{"compound": "H2F3⁻-induced splitting of the Si–N bond of the water-solvated silicon nitride cluster Si(NHSiH3)2F-NHSiH3", "system": "associative pathway, 3 additional explicit waters, etchant concentration 1 mol/L", "method": "ωB97M-V/SMD//B3LYP-D4", "remark": "this method missed its lab check; ωB97M-V's Si-N barriers are far below those from measured etch rates", "Gibbs free energy barrier at 25 °C (largest rise from the reactants or any preceding minimum) [kJ/mol]": 43.5, "log10 of the Eyring rate constant per bond (s⁻¹) at 25 °C and 1 M etchant": 5.2, "log_10 of the per-bond second-order Eyring rate constant (M⁻¹ s⁻¹) at 25 °C in the dilute limit": 5.2}
{"compound": "gaseous TiF3", "system": "name: titanium trifluoride", "method": "ωB97M-V//ωB97X-D3(BJ)", "Ti 3d weight in the hole orbital created by vertical ionization [%]": 74, "Ti 4s weight in the hole orbital created by vertical ionization [%]": 15, "F 2p weight in the hole orbital created by vertical ionization [%]": 5, "proportion of the orbital vacated on vertical ionisation lying outside the occupied shells of the free atoms [%]": 6, "r.m.s. radius of the orbital that loses an electron on vertical ionisation [angstrom]": 1.1}
{"compound": "free pair of neutral rubidium and rhenium atoms", "system": "lowest-lying state found, measured from the free-atom dissociation limit", "method": "scalar-relativistic ωB97M-V", "remark": "not checked against measurements", "pair potential V(r) at r = 0.35 Å [eV]": 9419.3, "pair potential V(r) at r = 0.4 Å [eV]": 6467.1, "pair potential V(r) at r = 0.45 Å [eV]": 4561.4, "pair potential V(r) at r = 0.5 Å [eV]": 3247.5, "pair potential V(r) at r = 0.6 Å [eV]": 1704.2, "pair potential V(r) at r = 0.7 Å [eV]": 969.1}
{"compound": "wurtzite ZnO (10-10) slab model (space group P63mc, 6 cation layers, no substrate)", "system": "2×1 lateral supercell (A = 34 Å²), top and bottom surfaces each carrying 2 H2O", "method": "r2SCAN+rVV10", "remark": "not checked against measurements", "layer-averaged cation Bader charge (cation layer 1 from the surface, mean of top and bottom) [e]": 1.28, "layer-averaged cation Bader charge (cation layer 2 from the surface, mean of top and bottom) [e]": 1.27, "layer-averaged cation Bader charge (cation layer 3 from the surface, mean of top and bottom) [e]": 1.27}